First-principles data

tin bismuth telluride Sn2BiTe (I41/amd); r²SCAN+rVV10; heat of formation -0.08 eV/atom
Ir3Ga4 intermetallic (R-3m); r²SCAN (remark: metallic, and in good metals electrons carry most of the heat); K/G 3.25; longitudinal elastic wave velocity (v_l) 4.59 km s⁻¹; S-wave velocity V_S 2.14 km s⁻¹; average sound velocity 2.41 km s⁻¹; Debye temperature θ_D 291 K; amorphous limit of the lattice thermal conductivity 0.81 W/m-K
Na2CaGe6O14 (C2); r²SCAN; E_g (r2SCAN, no SOC) 3.63 eV
Gd2Au5Al10Si2 (I4/mmm); r²SCAN; occupation n_3p per Al atom 2.2; band center ε_3p − E_F of occupied Al states -4.13 eV; occupation n_3p per Si atom 3.1; band center ε_3p − E_F of occupied Si states -3.85 eV
yttrium chromium oxide Y2Cr3O12 (P-1); r²SCAN shifted to the HSE06 gap; n_∞ 2.22; ion-clamped dielectric constant 4.91; refractive index n (λ = 589 nm) 2.33; birefringence in the long-wavelength limit 0.051; birefringence Δn at 589 nm 0.050; ν_d 14
Sr3Ag2In intermetallic (P4/mmm); r²SCAN; real part ε_1 of the complex permittivity for 633 nm light -1.3; imaginary permittivity ε″ at 633 nm 8.8
yttrium tin telluride Y2SnTe (I41/amd); r²SCAN+rVV10; real part ε_1 of the complex permittivity for 633 nm light 5.7; imaginary permittivity ε″ at 633 nm 12
RbLiPbBr4 (P21/m); r²SCAN+rVV10; average volume per atom 31.4 Å³/atom